First-principles data

Task: estimate the DFT code (PBEsol) result for GaN: GaN with 2 C and 1 Si added, and 1 Ga and 1 N removed, in charge state +2, structure 343ffc.
Answer: E − E<sub>initial</sub> -1.35 eV

Q: What does our DFT code (PBEsol) give for Si: the Si(001) surface with 4 O and 1 H added, structure a54b88?
A: The E − E<sub>initial</sub> is -7.24 eV.

Q: What does GGA-PBE give for the (110) surface of MgPt6Ag (space group Fm-3m)?
A: The surface energy σ is 1.49 J/m^2.

Task: estimate the r²SCAN result for K<sub>8</sub>OBr<sub>6</sub> (space group Fm-3m).
Answer: volume per atom 37.1 Å^3/atom

Task: estimate the VASP (PBE) result for 1.5 µm of AlAs, doped to 5e15 cm⁻³ (remark: an upper limit).
Answer: tunneling current density at breakdown (log10) -20 A/cm²

Q: What does the study of a defect (r²SCAN+rVV10, against HSE06's band edges) give for an yttrium-for-thorium substitution in Th<sub>3</sub>Sn<sub>2</sub>O<sub>8</sub> (space group I4/mmm)?
A: The formation energy of the defect with the Fermi level at mid-gap, under growth conditions that favour it is 0.19 eV.

Q: What does HSE give for KSnP (space group P6<sub>3</sub>mc)?
A: The theoretical E<sub>g</sub> is 1.46 eV.

Q: What does r²SCAN give for the (10-12) facet of Ta<sub>6</sub>C<sub>2</sub>N (space group P-31m)?
A: The surface energy σ is 3.46 J/m^2.

Q: What does r²SCAN+rVV10 give for the (110) facet of LiScAu<sub>2</sub> (space group Fm-3m)?
A: The work function φ is 3.70 eV.

Q: What does r²SCAN give for Cd<sub>2</sub>B<sub>2</sub>O<sub>5</sub> (space group P-1)?
A: The E<sub>form</sub> is -2.06 eV/atom.

Task: estimate the HSE result for Ba<sub>3</sub>In<sub>2</sub>O<sub>5</sub>Se (space group P4/mmm).
Answer: theoretical E<sub>g</sub> 1.47 eV

Q: What does r²SCAN+rVV10 give for CaAlGeH (space group P3m1)?
A: The density ρ is 3.33 g cm⁻³, the energy above the convex hull of competing phases is -1 meV atom⁻¹ and the cohesive energy is 3.65 eV/atom.

Task: estimate the GGA-PBE result for the (111) surface of Sr2Ir2Al (space group C2/c).
Answer: surface energy σ 0.91 J/m^2

Q: What does r²SCAN give for Ni<sub>4</sub>Si<sub>8</sub>H (space group P4mm) (no spin)?
A: The E<sub>form</sub> is -0.19 eV/atom.

Task: estimate the r²SCAN result for FeCuSb (space group P4/nmm).
Answer: E<sub>form</sub> 0.04 eV/atom

Q: What does DD-RSH-CAM, with the vacuum from r²SCAN+rVV10 give for the (0001) surface of NaAs4O6I (space group P6/mmm)?
A: The ionisation energy (DD-RSH-CAM) is 6.92 eV and the DD-RSH-CAM electron affinity is 2.40 eV.

Task: estimate the r²SCAN result for CrMn<sub>2</sub>SnC (space group P4/mmm).
Answer: theoretical E<sub>g</sub> 0.00 eV

Q: What does r²SCAN give for LuCu<sub>2</sub>InO<sub>4</sub> (space group Pnnm)?
A: The volume per atom is 14.1 Å^3/atom.

Task: estimate the HSE06+D3 result for Cu<sub>2</sub>Al<sub>2</sub>SeS<sub>3</sub> (space group C2).
Answer: volume per atom 18.6 Å^3/atom

Task: estimate the r²SCAN+rVV10 result for CeZrSb (space group I4/mmm).
Answer: density ρ 7.19 g cm⁻³, energy above the convex hull of competing phases 34 meV atom⁻¹, cohesive energy 5.26 eV/atom and DOS at the Fermi level 0.81 per eV per atom

Q: What does r²SCAN give for La<sub>2</sub>ZrS<sub>5</sub> (space group Pnma)?
A: The E<sub>form</sub> is -2.30 eV/atom.

Q: What does r²SCAN+rVV10 give for the (001) facet of LaAgC (space group C2/m)?
A: The surface energy σ is 0.70 J/m^2.

Q: What does HSE give for NaTaO<sub>3</sub> (space group R3c)?
A: The theoretical E<sub>g</sub> is 4.36 eV.
Experimentally, NaTaO3 (perovskite) has a band gap of 4.0 eV (approximate value).

Q: What does r²SCAN, against HSE06's band edges give for interstitial H in CdRh2Se4 (space group Fd-3m)?
A: The donor depth below E<sub>c</sub> is 0.41 eV, the H<sub>i</sub> acceptor level above the VBM is 1.11 eV and the distance of the deepest charge transition level from the closer band edge is 0.41 eV.